Ti<sub>2</sub>Co<sub>3</sub>Al (R-3m, no. 166) was studied in PET-OMat-S (machine-learned potential), where its lowest Γ-point phonon frequency excluding acoustic modes (imaginary reported as negative) equals 73.10 cm^-1.

Nb2MoZn (P4/mmm) (-2.25% uniaxial strain along [110]) was studied in r2SCAN, where its lowest Γ-point phonon frequency excluding acoustic modes (imaginary reported as negative) equals 132.6 cm^-1.

CF5NS2 (P-1) (at 3 GPa) was studied in r2SCAN+D3(BJ), where its lowest Γ-point phonon frequency excluding acoustic modes (imaginary reported as negative) equals 56.93 cm^-1.

CoGaGe (F-43m, no. 216) was studied in LDA, where its lowest Γ-point phonon frequency excluding acoustic modes (imaginary reported as negative) equals 192.6 cm^-1.

Within HSE12, ZrRh2Li (P4/mmm) (+2.4% shear strain between [110] and [001]) is found to have a lowest Γ-point phonon frequency excluding acoustic modes (imaginary reported as negative) of 131.9 cm^-1.

ordered HgSe<sub>0.75</sub>Te<sub>0.25</sub> (R3m, no. 160) was studied in PET-OMat-S (machine-learned potential), where its lowest Γ-point phonon frequency excluding acoustic modes (imaginary reported as negative) equals 17.70 cm^-1.

Within PBEsol, ordered Hf<sub>0.25</sub>Zr<sub>0.75</sub>MoN (I4mm, no. 107) is found to have a lowest Γ-point phonon frequency excluding acoustic modes (imaginary reported as negative) of 127.6 cm^-1.

ZnCd3STe3 (P3m1) was studied in LDA, where its lowest Γ-point phonon frequency excluding acoustic modes (imaginary reported as negative) equals 23.01 cm^-1.

FrPtF6 (R-3m) was studied in HSE06 (remark: doubtful: the cell isn't fully relaxed), where its lowest Γ-point phonon frequency excluding acoustic modes (imaginary reported as negative) equals 39.64 cm^-1.

Within PBEsol, Ti<sub>8</sub>PbGe<sub>3</sub> (Imm2, no. 44) (at 2.5 GPa) is found to have a lowest Γ-point phonon frequency excluding acoustic modes (imaginary reported as negative) of 91.38 cm^-1.

V<sub>3</sub>Cr (P4/mmm, no. 123) was studied in HISS, where its lowest Γ-point phonon frequency excluding acoustic modes (imaginary reported as negative) equals 149.0 cm^-1.

LaGeNO<sub>2</sub> (Imma, no. 74) was studied in MACE-MPA-0 (machine-learned potential), where its lowest Γ-point phonon frequency excluding acoustic modes (imaginary reported as negative) equals 63.36 cm^-1.

Within PET-OMAD-S (machine-learned potential), ordered In<sub>0.6</sub>Ga<sub>0.2</sub>Al<sub>0.2</sub>Sb (R3m, no. 160) (+3% shear strain between [0001] and [1-100]) is found to have a lowest Γ-point phonon frequency excluding acoustic modes (imaginary reported as negative) of 25.75 cm^-1.

Within PBEsol, BaPdGe3 (I4mm) (at 1 GPa) is found to have a lowest Γ-point phonon frequency excluding acoustic modes (imaginary reported as negative) of 99.91 cm^-1.

Within PBEsol, Sr2SeTe (P4/mmm) is found to have a lowest Γ-point phonon frequency excluding acoustic modes (imaginary reported as negative) of 53.99 cm^-1, a lattice thermal conductivity at 300 K, averaged over x, y and z of 5.570 W/m·K, a κ<sub>L</sub> (⊥ c, 300 K) of 5.869 W/m·K, a κ<sub>ph</sub> ∥ c at 300 K of 4.972 W/m·K and a direction-averaged lattice contribution to the thermal conductivity at 300 K with every element isotopically pure of 5.687 W/m·K.

Within SevenNet-l3i5 (machine-learned potential), TaCoGe (P4/nmm, no. 129) (-0.75% uniaxial strain along [001]) is found to have a lowest Γ-point phonon frequency excluding acoustic modes (imaginary reported as negative) of 75.13 cm^-1.

Within r2SCAN, K2CdHgSb2 (P-6m2) is found to have a lowest Γ-point phonon frequency excluding acoustic modes (imaginary reported as negative) of 17.84 cm^-1.

Within r2SCAN, GePtO<sub>4</sub> (I4<sub>1</sub>md, no. 109) is found to have a lowest Γ-point phonon frequency excluding acoustic modes (imaginary reported as negative) of 71.24 cm^-1.

Within PBEsol, W2Si (I4/mcm) is found to have a lowest Γ-point phonon frequency excluding acoustic modes (imaginary reported as negative) of 111.1 cm^-1.

Ga2GeO5 (Cmcm) was studied in r2SCAN, where its lowest Γ-point phonon frequency excluding acoustic modes (imaginary reported as negative) equals 89.58 cm^-1.

Within MACE-MPA-0 (machine-learned potential), K2PdH6 (Fm-3m) is found to have a lowest Γ-point phonon frequency excluding acoustic modes (imaginary reported as negative) of 117.3 cm^-1.

Ta2Pt2In (I4/mmm) was studied in PBEsol, where its lowest Γ-point phonon frequency excluding acoustic modes (imaginary reported as negative) equals 64.31 cm^-1.

CdBe3Se3Te (R3m) was studied in PBEsol, where its lowest Γ-point phonon frequency excluding acoustic modes (imaginary reported as negative) equals 72.88 cm^-1, its ε<sub>∞</sub> (isotropic average) equals 6.990 and its static refractive index n(0) averaged over directions equals 2.644.

CuAu-ordered Ga<sub>0.5</sub>Al<sub>0.5</sub>N (at 3 GPa) was studied in PBEsol, where its lowest Γ-point phonon frequency excluding acoustic modes (imaginary reported as negative) equals 252.0 cm^-1, its lattice thermal conductivity at 300 K, averaged over x, y and z equals 145.5 W/m·K, its κ<sub>L</sub> (⊥ c, 300 K) equals 159.7 W/m·K, its κ<sub>ph</sub> ∥ c at 300 K equals 117.3 W/m·K and its direction-averaged lattice contribution to the thermal conductivity at 300 K with every element isotopically pure equals 156.5 W/m·K.

MnCo<sub>5</sub>As (P4/mmm, no. 123) was studied in PBEsol (remark: doubtful), where its lowest Γ-point phonon frequency excluding acoustic modes (imaginary reported as negative) equals 179.7 cm^-1.

Within PET-OMAD-S (machine-learned potential), AgAu<sub>2</sub>Al (Cm, no. 8) is found to have a lowest Γ-point phonon frequency excluding acoustic modes (imaginary reported as negative) of 69.94 cm^-1.

chalcopyrite AgGaS<sub>2</sub> (-1.5% biaxial strain in the (110) plane) was studied in r2SCAN, where its lowest Γ-point phonon frequency excluding acoustic modes (imaginary reported as negative) equals 29.84 cm^-1.

Hf<sub>2</sub>TiGeC<sub>4</sub> (P3m1, no. 156) was studied in MACE-MPA-0+D3(BJ) (machine-learned potential) (remark: doubtful: it relaxed to a cell whose proportions differ from the given one's by over 8%), where its lowest Γ-point phonon frequency excluding acoustic modes (imaginary reported as negative) equals 59.71 cm^-1.

Within PBEsol, ordered Mg<sub>0.75</sub>Hg<sub>0.25</sub>O (P4/mmm, no. 123) is found to have a lowest Γ-point phonon frequency excluding acoustic modes (imaginary reported as negative) of -117.9 cm^-1.

Y<sub>3</sub>Ru<sub>2</sub>Ni (P4/mmm, no. 123) (+1% biaxial strain in the (110) plane) was studied in r2SCAN, where its lowest Γ-point phonon frequency excluding acoustic modes (imaginary reported as negative) equals 63.35 cm^-1.

ordered GaTe<sub>0.5</sub>S<sub>0.5</sub> (P6<sub>3</sub>mc, no. 186) was studied in vdW-DF3-opt1, where its lowest Γ-point phonon frequency excluding acoustic modes (imaginary reported as negative) equals 18.42 cm^-1.

Within PET-MAD-S 1.6+D3(BJ) (machine-learned potential), ordered SnS<sub>0.5</sub>Te<sub>0.5</sub>Se (Cm, no. 8) (remark: doubtful: it relaxed to a cell whose proportions differ from the given one's by over 8%) is found to have a lowest Γ-point phonon frequency excluding acoustic modes (imaginary reported as negative) of 50.86 cm^-1.